DFT results

Crystal & Space group & Case & Theory & Result \\
\hline
Sn8Nb7O24(PO4) & Cm & - & r2SCANh & magnetization M 0.00 μB per atom \\
CsCl-type RhGa & - & - & DFT (r2SCAN) & elongation of the Wulff polyhedron 1; particle flatness (Wulff model) 1; mean specific surface energy of the Wulff polyhedron 1.308 J/m2; nanoparticle formation energy (size 5 nm) -0.584 eV atom⁻¹; Wulff shape sphericity Ψ 0.92 \\
Mg2Ir5SiB2 & P4/mbm & - & DFT (PBEsol) & magnetization M 0.00 μB per atom \\
NbV2C2 & R-3m & interstitial Ne & DFT (r2SCAN) & single-atom neon binding energy in the host -6.27 eV; volume occupied by a single inserted Ne atom 13.5 Å3; ΔM_tot of the cell on adding one Ne atom 0.00 μ_B \\